Calculated properties

The recoil ejection of CuO from the surface of initially bare Cu(111), then modified (added O: 4.6 per nm²) (kick along the outward normal to the group CuO as a whole with ligands that it shared with its neighbours, which has 9 Cu-Cu and 2 O-Cu bonds to the surface and whose Cu lies 1.10 Å below the highest atom, 0.66 nm² cell at 0 K, one trajectory after a recoil of 7.869 eV) was studied in r2SCAN molecular dynamics, where its magnetic moment within the CuO's atomic spheres (at 128.42 fs) equals 0.00 μB and its magnetic moment within the CuO's atomic spheres (at 180.31 fs) equals 0.79 μB.